DFT results

| Formula | Space group | Method | Formation energy from the elements [eV per atom] |
|---|---|---|---|
| Zr3TiO8 | P-43m, cubic | r2SCAN | -3.62 |